DFT results

r2SCAN meta-GGA predicts that bismuth-doped 4H-SiC (P6_3mc) containing 1.0×10²¹ cm⁻³ of substitutional Bi_C (2.08% of that sublattice) (periodic supercell, dopant charge state q = 0, h site next to 4 Si, undoped r2SCAN cell parameters, site point group 3m, SOC not included) (remark: not checked against measurements; another form is close in energy, and other methods may prefer it) has a doping-induced shift of the lowest level of the split conduction band edge of -0.558 eV, a spectral weight carried by the lowest level arising from the conduction-band-edge splitting of 19 %, an energy of the second-lowest split conduction-band-edge level in the doped crystal relative to the undoped edge of -0.126 eV, a Bloch spectral weight of the next-to-lowest level of the split CB edge of 11 %, an energy shift upon doping of the third-lowest level of the split conduction band minimum of 0.036 eV and a spectral weight of the third-lowest level into which the conduction band edge splits of 63 %.
B2GP-PLYP-D3(BJ)//ωB97X-D3(BJ) gives the gas-phase dissociative electron attachment e⁻ + GaMe2(O2CH) → GaMe2⁻ + O2CH (remark: not checked against measurements) a thermodynamic energy threshold E$_{thr}$ at 0 K of 4.32 eV.
r²SCAN+rVV10 predicts that phenol adsorbed on bare cubic TaN(100), distorted (coverage 0.65 per nm², intact) (remark: the thin slab distorts; the surface is metastable, as it has a lower form) has a closest bonding distance of adsorbate C to surface Ta of 2.31 Å, a largest adsorption-induced change in C-C bond length of 0.140 Å and a largest adsorption-induced change in C-O bond length of -0.017 Å.
r2SCAN meta-GGA gives Ti on Ga's site next to a vacancy of Ga in β-Ga2O3 (space group C2/m) (in the lowest form on its migration path) (remark: not checked against measurements) a lowest principal value of the force dipole tensor at defect charge q = -2, Fermi level at the top of the valence band (positive when it dilates the crystal) of -7.5 eV, an intermediate principal value of the elastic dipole tensor (positive = expansive) for charge state -2, Fermi level at the VBM of 5.2 eV and a highest elastic dipole principal value for the defect with charge -2, Fermi level at the top of the valence band (expansion positive) of 9.6 eV.